Simulation summary

crystal; space group; system; theory; remark; result
gaseous TaClBr; -; name: bromochlorotantalum; binary-encounter-Bethe (BEB) theory on Hartree-Fock orbitals with an ωB97M-V threshold; "not checked against measurements; Hartree-Fock's electronic state may differ from DFT's; a ground state's spin is unsure"; "electron-impact ionization rate coefficient (Maxwellian electrons, kT = 2 eV) 8.2e-16 m³/s; electron-impact ionization rate coefficient (Maxwellian electrons, kT = 3 eV) 5e-15 m³/s; electron-impact ionization rate coefficient (Maxwellian electrons, kT = 5 eV) 2.6e-14 m³/s; electron-impact ionization rate coefficient (Maxwellian electrons, kT = 10 eV) 1.1e-13 m³/s"
Cu; Fm-3m; cleavage on the (111) plane, cut between atomic planes 2.06 Å apart; r²SCAN; -; "traction (at a rigid opening of 1.4 Å) 10.4 GPa; traction (at a rigid opening of 1.9 Å) 5.96 GPa; traction (at a rigid opening of 2.6 Å) 2.39 GPa; traction (at a rigid opening of 3.6 Å) 0.62 GPa"
bixbyite In₂O₃; No. 206; substitutional vanadium impurity at the In site, indium site of C2 point symmetry, charge q = +2, scattering from mobile carriers omitted, [defect] = 1 × 10²⁶ m⁻³; HSE06 (partly with r2SCAN force constants) + T-matrix and Boltzmann transport; "the same calculation in r2SCAN missed its lab check on dopants that give free carriers; the defect's scattering is probably a little low"; "mean phonon-defect scattering rate (0.5 THz) 0.070 ns⁻¹; mean phonon-defect scattering rate (1 THz) 1.1 ns⁻¹; mean phonon-defect scattering rate (1.5 THz) 5.3 ns⁻¹; mean phonon-defect scattering rate (2 THz) 19 ns⁻¹; mean phonon-defect scattering rate (3 THz) 130 ns⁻¹; mean phonon-defect scattering rate (4 THz) 120 ns⁻¹"
In dopant on the Ga sublattice at the (101̄0)-plane 180° domain wall in wurtzite GaN; -; zigzag inversion domain boundary (IDB*), charge state q = 0, one defect per 99 Å² of wall; r2SCAN+rVV10; not checked against measurements; "binding energy to the wall (positive if they attract) 0.007 eV; size of its energy difference between the two domains 0.000 eV"